## C4 Si1 Ti1 V2 (P3m1)
GGA-PBEsol results
remark: without LO-TO splitting
maximum zone-center phonon frequency (no LO-TO splitting): 780 cm^-1

## Mg1 N1 Y3 (Pm-3m), ε_biax = -3% in the (001) plane
r²SCAN results
remark: without LO-TO splitting
maximum zone-center phonon frequency (no LO-TO splitting): 388 cm^-1

## O1 Se1 Zn2 (I-42d)
v2-sregTM results
average electron effective mass: 0.11 m_e

## MgGeP2O8 (C2/m)
HSE results
theoretical Eg^dir: 5.786 eV

## Ni1 Pt3 Ta6 (Amm2), ε_biax = -1.5% in the (100) plane
GGA-PBEsol results
lattice parameter a: 4.708 Å
b-axis lattice constant: 4.582 Å
c lattice constant: 14.79 Å
density: 18.01 g cm⁻³
mean NN distance: 2.673 Å
shortest Pt–neighbor distance in the first coordination shell: 2.629 Å

## AlPOTe3 (P1)
LDA results
remark: doubtful
directionally averaged hole effective mass (harmonic mean): 1.115 m_e

## N1 Sc3 (R-3c)
r²SCAN results
average volume per atom: 18.1 Å³/atom

## Ca4 Se5 Sn2 Te1 (C2/m)
LDA results
remark: doubtful: it includes the strain energy of another functional's geometry
formation energy referenced to the P-3m1 phases of Ca2SnTe3 and Ca2SnSe3: 24.11 meV per atom

## As1 Pd2 Sb1 Sr2 (C2/m)
vdW-DF2 results
formation energy from the elements: -0.94 eV atom⁻¹

## Au1 Cs3 I2 (I4/mmm), lattice fixed to that of Rb3AuI2
GGA-PBEsol results
remark: without LO-TO splitting
maximum zone-center phonon frequency (no LO-TO splitting): 96 cm^-1

## Au1 Ti1 Zn1 (P4mm)
HISS results
theoretical E_gap: 0.00 eV

## K2AlInTe4 (I-42m)
r²SCAN+D3(BJ)-ATM results
average volume per atom: 33.1 Å³/atom